{"formula": "CmOI", "sg": "P4/nmm", "xc": "r2SCAN+rVV10", "DOS effective mass md* of the conduction band [m_e]": 2.5, "effective density of states in the conduction band at 300 K [cm^-3]": 1e+20, "ΔE to next CB (same spin) [eV]": 0.22, "hole effective mass mp* [m_e]": 1.1, "hole DOS mass mdh [m_e]": 6.4, "NV (300 K) [cm^-3]": 4.1e+20}
{"formula": "CaAu2Zn9", "sg": "I41/amd, #141", "xc": "r2SCAN meta-GGA", "ε2^inter(3 eV)": 13, "ε2^inter(5 eV)": 3.9}
{"formula": "Tl2HfSi2O7", "sg": "P21/m, #11", "xc": "r2SCAN meta-GGA", "Hf-site Vzz [×10²¹ V/m²]": 7.83, "EFG asymmetry parameter η at the Hf site": 0.00, "Hf quadrupolar coupling magnitude [MHz]": 638, "Hf NQR frequency ν_NQR (highest line) [MHz]": 137}
{"formula": "LuHS", "sg": "P-6m2, #187", "xc": "r2SCAN meta-GGA", "mean Lu Bader volume [Å³]": 12.7, "mean H Bader volume [Å³]": 6.5, "mean S Bader volume [Å³]": 22.7}
{"formula": "Sr3YTe4", "sg": "Cmmm, #65", "xc": "r2SCAN+rVV10", "heat of formation [eV atom⁻¹]": -1.89}
{"formula": "TiNiPd2Pt2", "sg": "Pmc21", "xc": "r2SCAN meta-GGA", "minimum Ti–Pt interatomic distance [Å]": 2.53, "minimum Ni–Pt interatomic distance [Å]": 2.60, "minimum Ni–Pd interatomic distance [Å]": 2.64, "minimum Ti–Pd interatomic distance [Å]": 2.68}
{"formula": "LaCo3P2", "sg": "Pmmn", "xc": "r2SCAN meta-GGA", "partial DOS of La 5d states at EF per eV and La atom": 0.49, "partial DOS of La 4f states at EF per eV and La atom": 0.088, "partial DOS of Co 3d states at EF per eV and Co atom": 0.65, "partial DOS of P 3p states at EF per eV and P atom": 0.23}
{"formula": "Cs(NH3)NH2", "sg": "Pnma, #62", "xc": "r2SCAN meta-GGA", "hole effective mass along the b axis [m_e]": 3.2, "m*h,∥c [m_e]": 13, "mh* along a [m_e]": 30}